{"compound": "bare Co(0001) surface", "system": "surface Co atom (bonded to 9 Co, and to Ge of the adsorbate; level with the adsorbate-free surface's top heavy atom) beside the adsorbed product of the step GeH4 → GeH3* + H*, at a coverage of 1.19/nm²", "method": "r2SCAN+rVV10", "remark": "the product may have lower forms", "shortest Co-Co bond distance [Å]": 2.39, "upper end of the Co–Co bond-length range [Å]": 2.55, "surface–adsorbate Co–Ge bond length [Å]": 2.61}